Computed values

r2SCAN+rVV10 predicts that PdRuSbTe3 (P21) has a shear modulus of 55 GPa and a Young's modulus of 141 GPa. DFT-r2SCAN predicts that Ti3O4 (I4/mmm) has an energy of formation of -3.02 eV/atom. r2SCAN+rVV10 predicts that a neutral Se vacancy in Cs2HgSe (Fm-3m) (Se-rich) has a defect formation energy of 3.73 eV. DFT-r2SCAN gives the ScNiGa5(100) surface (P4/mmm) (without spin polarization) a surface energy of 1.06 J/m2.